{"formula": "AlN", "case": "Ga_Al–Y_Al complex, charge +1, spin 1/2, about C1 symmetry, nucleus: Al with 4 N at 1.85 to 1.95 Å, 1.95 Å from the atom with the most spin", "xc": "r2SCAN on HSE06 geometries", "²⁷Al quadrupolar coupling constant [MHz]": 10.2, "Voronoi spin population of the atom [electrons]": -0.003}
{"formula": "α-Al2O3", "case": "Ni_i defect, charge -1, spin 1/2, about C1 symmetry, nucleus: Al with 6 O at 1.91 to 2.01 Å and 1 Ni at 2.22 Å, 2.22 Å from the atom with the most spin", "xc": "r2SCAN on HSE06 geometries", "remark": "this charge is never the stable one", "²⁷Al quadrupolar coupling constant [MHz]": -7.15, "Voronoi spin population of the atom [electrons]": 0.056}